First-principles data

When Janus SnSSe (P3m1) is calculated with PBE+D3(BJ), the bulk modulus B is 35 GPa.
We ran PET-MAD-S 1.6 (machine-learned potential) on L12 Pt3In (Pm-3m) and found that its bulk modulus B is 178 GPa.
When trigonal In2GaN3 (P3m1) is calculated with PBEsol, the bulk modulus B is 146 GPa.
We ran PET-MAD-S 1.6 (machine-learned potential) on tetragonal LaCu4Al8 (I4/mmm) and found that its bulk modulus B is 86 GPa.
We ran r2SCAN on rutile tin dioxide and found that its bulk modulus B is 208 GPa. Measurements on it find a bulk modulus of 212.3 GPa (rutile).
When zinc-blende copper(I) chloride (F-43m) (started as R3m) is calculated with PBEsol+D3(BJ), the bulk modulus B is 67 GPa. As measured, it has a bulk modulus of 39.33 GPa (zincblende, single crystal, adiabatic, ultrasonic pulse).
We ran PET-OMat-S (machine-learned potential) on Sn3N4 (I-43d) and found that its bulk modulus B is 91 GPa. In the lab, Sn3N4 (γ, spinel, Fd-3m) shows a bulk modulus of 149 GPa (equation of state).
We ran r2SCAN on C15 yttrium dialuminide and found that its bulk modulus B is 86 GPa. In the lab, YAl2 (Fd-3m) shows a bulk modulus of 80 GPa.
When monoclinic TaNb5N6 (C2/m) is calculated with MACE-MPA-0 (machine-learned potential), the bulk modulus B is 398 GPa.
When V3GeTe5Se (Fmm2) is calculated with PET-MAD-S 1.6 (machine-learned potential), the bulk modulus B is 85 GPa.
When tetragonal thallium pertechnetate is calculated with PBEsol, the bulk modulus B is 25 GPa.
We ran LDA on rock-salt hafnium nitride (at 10 GPa) and found that its bulk modulus B is 352 GPa. When HfN (rock salt, Fm-3m) at ambient pressure is measured, the bulk modulus is 306 GPa (from single-crystal elastic constants).